Computed values

Crystal & Symmetry & Case & Functional & Mean transverse strain [%] \\
\hline
InTaS2 & P-6m2 & +1.5% uniaxial strain along [1-100] & PBEsol & -0.234 \\
zincite (zinc monoxide) & - & -1% uniaxial strain along [1-100] & LDA & 0.372 \\
NiRhFe2 & P4/mmm & +0.75% uniaxial strain along [001] & PBE & -0.268 \\
Y10Ge3Si3 & P-62m & -2.25% uniaxial strain along [0001] & PBE & 0.359 \\
Mn3PtO & P-4m2 & +1.6% uniaxial strain along [110] & r2SCAN & -0.450 \\
Ti4TaC5 & R-3m & +1.5% uniaxial strain along [0001] & r2SCAN & -0.283 \\
W3AlC2 & P63/mmc & -2.4% uniaxial strain along [0001] & PBEsol & 0.744 \\
AlSc2N3 & I4/mmm & +2% uniaxial strain along [110] & PBE & -0.447 \\
BaCaF2Cl2 & P4mm & -1.6% uniaxial strain along [001] & LDA & 0.624 \\
AlGa4InAs6 & P3m1 & -1.5% uniaxial strain along [0001] & PBEsol & 0.290 \\
Zr3O & R-3c & +1% uniaxial strain along [0001] & PBE & -0.291 \\
Ti2ZrCN2 & P3m1 & -1% uniaxial strain along [1-100] & r2SCAN & 0.225 \\
YGdO3 & P3m1 & +1% uniaxial strain along [1-100] & PBEsol & -0.421 \\
InScN2 & P4/mmm & +3.6% uniaxial strain along [110] & PBE & -0.944 \\
MnFe2Pt4Ni5 & P4mm & +1.5% uniaxial strain along [001] & PBEsol & -0.498 \\
Mo2W2Se5Te3 & P3m1 & -1% uniaxial strain along [11-20] & rev-vdW-DF2 & 0.185 \\